Computed values

Task: estimate the LAK on r2SCAN geometries result for a Ga atom (bonded to 5 O and 1 H; to 5 O without the defect; 1.86 Å from the defect) at interstitial H (charge -1; as H on metal; nearest metals Zn at 1.7 Å, Ga at 1.9 Å, In at 3.0 Å, In at 3.3 Å and Zn at 3.4 Å) in amorphous form of InGaZnO4 (remark: such values missed their lab check; a learned potential made the glass; usually not the lowest form at this charge).
Answer: quadrupole interaction constant C_Q of the ⁷¹Ga nucleus 16.7 MHz